TaCoAs₂ (space group Pnma) by r2SCAN+rVV10 -> largest local moment 0.98 μ_B, μ0M 0.00 T, abs((N_↑ − N_↓)/(N_↑ + N_↓)) at EF 0.00 %, energy change from FM to the most stable non-FM ordering -17 meV per magnetic atom